Mg3Pd4In2 (P-3m1)
functional: r²SCAN
density of states N(E) averaged over approximately E_F ± 0.2 eV: 0.333 states/eV per atom

Cr2Rh2C (R-3m, No. 166)
functional: AM05
density of states N(E) averaged over approximately E_F ± 0.2 eV: 0.898 states/eV per atom